Calculated properties

crystal & symmetry & case & functional & calculated band-gap energy [eV] \\
\hline
Ag$_{2}$Te$_{3}$ & Fdd2, orthorhombic & sheared by +5.4% between the [001] and [100] axes & DFT-HSE06 & 0.46 \\